| formula | symmetry | system | functional | remark | result |
|---|---|---|---|---|---|
| intermetallic Sr5CaZn4(101) surface | P4/mmm | film thickness 11.3 Å | rev-vdW-DF2 | doubtful: it includes the strain energy of another functional's geometry | γ_surf 0.70 J m-2 |
| intermetallic Hf3CuZn8 | Cm | neutral Zn vacancy defect (Vac_Zn) (site 2 of 4), 36-atom simulation cell | HSE06 | - | density of electronic states g(E) within roughly 0.4 eV on either side of the Fermi level 0.511 states/eV per atom |
| In4PAs3 | R-3m | - | LDA | doubtful: it includes the strain energy of another functional's geometry | E_form -0.06 eV per atom |
| intermetallic Pt2Ni3Al5 | P4/mmm | neutral Ni vacancy defect (Vac_Ni) (8-fold site), pure-element reservoirs, 40-atom supercell | vdW-DF2 | doubtful: it includes the strain energy of another functional's geometry | defect formation energy 0.50 eV |
| intermetallic Ti5Pd3(110) surface | P4/mmm | film thickness 10.2 Å | HSE06 | - | density of electronic states g(E) within roughly 0.2 eV on either side of the Fermi level 0.484 states/eV per atom |
| magnesium zinc oxide (Mg7ZnO8) | Cm | neutral O self-interstitial (O_i), pure-element reservoirs, 32-atom supercell | GGA-PBEsol | - | defect formation energy 1.30 eV |
| Sn2Si7C | R3m | (11-20) surface, 3.8 Å film | r²SCAN | - | conduction band minimum below the vacuum level 4.66 eV |
| intermetallic Zr3RhCo2Ga3 | - | thin (10-10)-oriented layer, thickness t ≈ 12 Å (ordered-cell indices), Mn substitution at the outermost Co sites | GGA-PBEsol | - | mean nearest-neighbour (NN) spacing 2.547 Å; geometric thickness (center to center of the outermost atoms) 10.51 Å; nearest-neighbour separation between a substitutional atom and the host film 2.497 Å |
| intermetallic Ni2AuIn(10-10) surface | P6mm | film thickness 5.8 Å | r²SCAN | doubtful | density of electronic states g(E) within roughly 0.2 eV on either side of the Fermi level 0.727 states/eV per atom |
| uranium diarsenide(010) surface | Pnma | film thickness 7.6 Å | GGA-PBEsol | - | density of electronic states g(E) within roughly 0.2 eV on either side of the Fermi level 2.081 states/eV per atom; spin polarisation in the vicinity of the Fermi level 97.02 %; maximum local spin moment 1.876 μB |
| hafnium niobium tungsten carbide (Hf2NbWC4) | C2/m | (010) slab, film thickness 4.7 Å | r²SCAN | - | mean nearest-neighbour (NN) spacing 2.153 Å; distance between the top and bottom atomic planes of the slab 3.283 Å; shortest interatomic contact 2.061 Å |
| intermetallic WCo2Ni | P4/mmm | neutral Co vacancy defect (Vac_Co), 32-atom simulation cell | r²SCAN | - | density of electronic states g(E) within roughly 0.4 eV on either side of the Fermi level 0.830 states/eV per atom |
| intermetallic Nb2IrRh | P4/mmm | Ta-for-Nb substitution (Ta_Nb), on 1 of 16 sublattice sites | PET-OMat-S (machine-learned potential) | - | substitutional energy -0.21 eV |
| Ta4W4Mo3 | C2/m | (110) surface, 8.9 Å film | HSE06 | doubtful: it includes the strain energy of another functional's geometry | γ_surf 3.48 J m-2 |
| Ti | R-3m | (11-20) surface, 7.2 Å film | LDA | - | density of electronic states g(E) within roughly 0.2 eV on either side of the Fermi level 1.545 states/eV per atom |
| intermetallic Ti3MoAl2 | P-3m1 | neutral Mo-on-Al antisite defect (Mo_Al), 54-atom simulation cell | r²SCAN | - | maximum displacement of a host atom from its unrelaxed position 0.240 Å |